DFT results

According to r2SCAN, Al2Cu2SSe3 (C2, No. 5) has an average electron effective mass of 0.18 mₑ.
According to PBEsol, NiRh3Si8 (Pm-3m, No. 221) has a bulk modulus B of 176 GPa.
At the vdW-DF-cx level, NiAs-type CuSn shows a mean density of states in a window of roughly ±0.2 eV centred on E_F of 0.332 states/eV per atom and an average Fermi velocity of 11.59 10⁵ m/s.
According to PBEsol, As4B4GaSb (Imm2, No. 44) has a ΔH_f of 0.11 eV/atom.
According to HISS, BiSbNb2O8 (Cm) (remark: doubtful: the cell and its end members may not have kept one structure) has a mixing energy relative to BiNbO4 and SbNbO4 in the Cmc21 structure of 10.97 meV per atom.
At the r2SCAN level, ordered Sc0.5In0.5N (R-3m, No. 166) shows a mean atomic volume of 12.1 Å3/atom.
According to HSE06+D3(BJ), Hf2SSe7Ti2 (P3m1, No. 156) (+2% biaxial strain in the (0001) plane) has a calculated band-gap energy of 0.29 eV.
At the PBEsol level, N4NbTi3 (I4/mmm, No. 139) shows a bulk modulus B of 310 GPa.
At the PET-OMat-S (machine-learned potential) level, FeNi2RuY4 (I4/mmm, No. 139) (-2.25% biaxial strain in the (110) plane) (remark: without LO-TO splitting) shows a highest phonon wavenumber at q = 0 (without LO–TO splitting) of 215 cm-1.
At the LDA (VWN) level, AlGa2NP2 (I-4m2, No. 119) shows a directionally averaged hole effective mass (harmonic mean) of 0.253 mₑ.
At the r2SCAN level, AgCdO4P (I-4, No. 82) (on the lattice of NaCdPO4) (remark: without LO-TO splitting) shows a highest phonon wavenumber at q = 0 (without LO–TO splitting) of 1024 cm-1.
At the PBEsol level, O8Sc4Si (C2/m, No. 12) shows a directionally averaged hole effective mass (harmonic mean) of 1.903 mₑ, a modulus of rigidity (Hill average) of 64.04 GPa, a Young's modulus E in the Hill approximation of 169.3 GPa, a Poisson's ratio (Hill) of 0.322 and a longitudinal sound velocity v_l (polycrystalline) of 7.985 km/s.
According to PET-MAD-S 1.6 (machine-learned potential), Ag3BiS4 (I-42m, No. 121) has a ΔH_f of -0.10 eV/atom.
At the PBEsol level, Ca5O6V (C2/m, No. 12) (-1% uniaxial strain along [010]) (remark: not the ground state; without LO-TO splitting) shows a highest phonon wavenumber at q = 0 (without LO–TO splitting) of 480 cm-1.
According to rSCAN, AuHfInIr (F-43m, No. 216) has a mean density of states in a window of roughly ±0.2 eV centred on E_F of 0.516 states/eV per atom and an average Fermi velocity of 5.706 10⁵ m/s.
According to rVV10, Pb2TeSe4S2 (C2) has a mean density of states in a window of roughly ±0.2 eV centred on E_F of 0.506 states/eV per atom.
According to HISS, V5Mo (P-3m1) (remark: doubtful: it relaxed to a cell whose proportions differ from the given one's by over 8%) has a mean atomic volume of 13.3 Å3/atom.
According to SOGGA11, HgPb2I4 (C2/m) (remark: doubtful: it includes the strain energy of another functional's geometry) has a ΔH_f of -0.49 eV/atom.
According to PBEsol, Mg2MoO5 (Cmcm, No. 63) (remark: without LO-TO splitting) has a highest phonon wavenumber at q = 0 (without LO–TO splitting) of 842 cm-1.
At the r2SCAN level, AlAs4Ga3Mg4O4 (P1, No. 1) shows a mean atomic volume of 16.8 Å3/atom.
At the GFN1-xTB (tight binding) level, zirconium(IV) selenide (P21/m, No. 11) (remark: doubtful: it relaxed to a cell whose proportions differ from the given one's by over 8%) shows a mean atomic volume of 23.2 Å3/atom.
According to PBEsol, SrZn2GaSi (I4mm) has a bulk modulus B of 68 GPa.
At the HSE06 level, ordered Si0.5Ge0.25Sn0.25 (R-3m, No. 166) shows a lowest zone-centre optic mode frequency (negative when imaginary) of 55.99 cm-1.
According to HSEsol, Al4Ru5Ta (P4/mmm, No. 123) has a mean density of states in a window of roughly ±0.2 eV centred on E_F of 0.405 states/eV per atom.